DFT-r2SCAN gives a Zn atom (bonded to 4 O at 1.94 to 2.04 Å) (the 3rd highest in coupling of 3 such) in low-density a-InGaZnO4 (ρ = 5.53 g/cm³) (defect-free quenched configuration #1) (remark: such values missed their lab check; a learned potential made the glass) a ⁶⁷Zn NQCC (C_Q) of -23.6 MHz and a quadrupole asymmetry parameter η of 0.67. HSE06 + Boltzmann transport with a constant mean free path gives Ga (space group Cmce) (geometry optimized at the r²SCAN level, axis convention a < c < b) (remark: the same calculation in r2SCAN missed its lab check; a component's sign depends on the scattering that is assumed; so anisotropic that a polycrystal's value can lie far from the mean) a weak-field ordinary Hall coefficient at 295 K with the magnetic field along the a axis of -1.41 ×10⁻¹⁰ m³/C, a low-field ordinary Hall constant at 295 K for a field applied along the b direction (positive if hole-like) of 2.27 ×10⁻¹⁰ m³/C, a weak-field ordinary Hall constant at 295 K for a c-axis field (positive if hole-like) of -6.01 ×10⁻¹⁰ m³/C and an ordinary Hall coefficient R_0 in the weak-field limit at 295 K, averaged over directions (negative for electron-like carriers) of -1.72 ×10⁻¹⁰ m³/C. r2SCAN+rVV10 predicts that BI3 on the bare copper (111) surface (coverage 1.14 per nm², reacted: split into BI (on Cu) and 2 × I (on Cu), 2 B-I bonds opened) (remark: this method missed its lab check; other products may be lower) has a reactive adsorption energy E_ads vs. gas-phase adsorbate (more negative = stronger binding) of -3.65 eV. ωB97M-V/C-PCM//B3LYP-D4 predicts that the aqueous-phase H3O⁺-promoted hydrolysis of the Si–O linkage in a Si(OSiH3)2(NH2)-OSiH3 cluster representing silicon oxynitride (3 extra explicit H2O, [etchant] = 1 M, associative pathway) (remark: this method missed its lab check) has a G(TS4) − G(separated reactants) for Si-O cleavage at 25 °C of 22.4 kJ/mol and a ΔG_PC relative to isolated reactants (T = 25 °C) of 7.6 kJ/mol. DFT-r2SCAN gives the aluminum–silicon complex (AlHf–SiHf) in baddeleyite-type HfO2 (charge -1, C1 symmetry, local vibrational mode: the 2nd highest of 3) (remark: its lab check passed, but had no case like this) a harmonic frequency of 874 1/cm and an ω_harm (defect ²⁸Si → ³⁰Si) of 866 1/cm. ωB97M-V//r2SCAN+rVV10 with a CCSD(T) cluster correction gives the etch step (*NH)2(*O)SiF + H(g) → (*NH)(*O)SiHF + *NH• (H• breaking the Si-N back bond, from the Si side; NH in place of two of the site's O neighbours) on hydroxylated (101) surface of α-cristobalite SiO2 with 4.9 single silanol groups nm⁻² (1.63 nm^2 surface supercell) (remark: not checked against measurements) an adsorption energy of the reactant in the initial state, negative when bound of -0.01 eV. transition-state theory with Eckart tunneling on ωB97M-V//ωB97X-D3(BJ) gives the gas-phase reaction of W(CO)5 with HCl giving the oxidative-addition product WHCl(CO)5 (remark: this method missed its lab check on rates; overstated, as the saddle lies below the reactants; may be far slower at low pressure) a log₁₀ of the rate coefficient in cm³ molecule⁻¹ s⁻¹ at 100 °C in the high-pressure limit of -9.6, a log₁₀ of the rate coefficient in cm³ molecule⁻¹ s⁻¹ at 200 °C in the high-pressure limit of -10.0, a log₁₀ of the rate coefficient in cm³ molecule⁻¹ s⁻¹ at 300 °C in the high-pressure limit of -10.4 and a log₁₀ of the rate coefficient in cm³ molecule⁻¹ s⁻¹ at 400 °C in the high-pressure limit of -10.6. B2GP-PLYP-D3(BJ)//ωB97X-D3(BJ) gives the gas-phase dissociation SeMe(iPr) → Se(iPr) + CH3 (remark: not checked against measurements) a BDE(0 K) of 2.57 eV. r2SCAN+rVV10//rev-vdW-DF2 gives the reaction Ir(cod)(Cp)* → Ir(cyclo[CCH2CH2CHCHCH2CH2CH])(Cp)* + H* on Ir(111) (cod: 1,5-cyclooctadiene) (remark: the same calculation in rev-vdW-DF2 missed its lab check) an energy barrier for the surface reaction from the adsorbed initial state of 0.20 eV and an E_TS − E(gas-phase reactant) of -1.36 eV. DFT-HSE06 gives an O vacancy near the interface of amorphous Al2O3 on amorphous In3GaZn2O8 (2.1 Å into the amorphous Al2O3 from interface 2, total charge 0, reaction: the O vacancy + H2 → 2 H on its cations) (remark: one path at one site in one model; may include a change elsewhere in the stack; not checked against measurements) an E_FS relative to neutral site + H2(g) of -0.33 eV. LC-ωPBE-D3(BJ)/SMD//B3LYP-D4 with no outer waters gives the aqueous conversion of [In(NH3)5(H2O)]³⁺ (octahedral, singlet) to [In(NH3)5]³⁺ (trigonal bipyramidal, singlet) (equation balanced using liquid H2O) (remark: not checked against measurements) a standard Gibbs energy change at 25 °C of 11.7 kJ/mol. r2SCAN+rVV10 predicts that the reaction N-H* + MoO2Cl2 → N-MoO2Cl* + HCl at a full inhibitor layer of benzotriazole (bound by benzotriazole + NH2* → C6H4N3* + NH3; 3.4 per nm²) on amorphous Si3N4 with 4.3 NH2 and 4.3 NH per 100 Å² of surface (simulation cell cross-section 1.16 nm²) (remark: an unconfirmed saddle; one patch of a glass that a learned potential made; the slab has a lower form) has a Bader charge of the reacting N atom at the transition state of -2.00 e, a Bader charge of the reacting H atom at the transition state of 0.41 e, a Bader charge of the reacting Mo atom at the transition state of 2.49 e and a Bader charge of the reacting Cl atom at the transition state of -0.51 e.